Calculated properties

1. cubic BAs, Be–As complex (Be_B–As_B), charge -1, atom: As with 3 B at 2.05 to 2.06 Å and 1 Be at 2.13 Å, 2.1 Å from the defect: r²SCAN ΔSCF (remark: such values missed their lab check; one k-point can split like atoms by about 0.3 eV) As 3d core-level shift relative to the perfect crystal -0.93 eV, initial-state component of the arsenic 3d XPS chemical shift, referenced to the defect-free host -0.96 eV, final-state relaxation contribution to the As 3d BE shift from the perfect-lattice value 0.03 eV
2. zinc-blende GaAs (F-43m), As on Ga's site next to Be on Ga's site, charge -1, atom: As with 4 As at 2.57 to 2.64 Å, part of the defect: r²SCAN ΔSCF (remark: such values missed their lab check; one k-point can split like atoms by about 0.3 eV) As 3d core-level shift relative to the perfect crystal 0.49 eV, initial-state component of the arsenic 3d XPS chemical shift, referenced to the defect-free host 0.64 eV, final-state relaxation contribution to the As 3d BE shift from the perfect-lattice value -0.15 eV
3. Al2O3/In0.5Ga0.5As(001) stack (As-terminated substrate), As atom (bonded to 1 Ga at 2.47 Å, 1 As at 2.50 Å and 1 In at 2.65 Å; 5.1 Å from the defect's centre; 0.9 Å into the In0.5Ga0.5As from the interface) at a regular As-As bond with added F (charge -1; 0.2 Å into the In0.5Ga0.5As from the interface) in a stack: PBEsol ΔSCF on HSE06 geometries (remark: atoms' shifts narrowly missed their lab check; one small model of the interface; the alloy is an ordered stand-in; the passivant doesn't stay bonded at the defect) defect-induced shift in the As 3d binding energy of the same atom -0.10 eV, initial-state component of the As 3d CLS vs. the same atom in the defect-free cell -0.14 eV, final-state relaxation contribution to the As 3d BE shift vs. the same atom with no defect 0.04 eV
4. CuAu-I ordered In0.5Ga0.5As (P-4m2), H–Zn complex (H_i–Zn_Ga), In and Ga in alternate (001) planes (the real alloy is mostly random), charge 0, atom: As with 1 H at 1.52 Å, 1 Ga at 2.46 Å and 2 In at 2.64 Å, 1.5 Å from the defect: PBEsol ΔSCF on r²SCAN geometries (remark: such values missed their lab check; one k-point can split like atoms by about 0.3 eV) As 3d core-level shift relative to the perfect crystal 0.42 eV